[AK13] monoclinic C7H3F2As (space group P21/m) (remark: doubtful): reciprocal of the direction-averaged inverse hole effective mass = 3.754 m₀